crystal  symmetry  system  functional  remark  specific surface energy [J/m²]
Ga4 Li2 Pt1 Rh1  R-3m  (10-10) surface, 5.0 Å film  DFT (PBE)  -  0.92
manganese disilicide (MnSi2)  I4/mcm  (1 0 1) surface, 5.4 Å film  PW91  doubtful: it includes the strain energy of another functional's geometry  1.62